Simulation summary

Tl3UPu3Te8 (R-3m) / r²SCAN+rVV10 / largest spin moment within a sphere 4.97 μB
Ba1 Cu2 Sb2 (P4/nmm) / DFT-r2SCAN / electrons per atom (filled shells, Ba 5p) 6.0 / band centre from the Fermi level (filled shells, Ba 5p) -13.56 eV / electrons per atom (filled shells, Cu 3d) 9.8 / band centre from the Fermi level (filled shells, Cu 3d) -2.95 eV / electrons per atom (filled shells, Sb 5s) 1.8 / band centre from the Fermi level (filled shells, Sb 5s) -9.40 eV
C13H12ClNO (P-1) / r²SCAN+rVV10 / hole mass (at 14° from c) 3.1 m_e / hole mass (at 12° from the normal to the ac plane) 3.5 m_e / hole mass (at 9° from the normal to the bc plane) 25 m_e
Au(AsF6)F (Imma) / DFT-r2SCAN / hole mass (along a) 2.9 m_e / hole mass (along b) 20 m_e / hole mass (along c) 48 m_e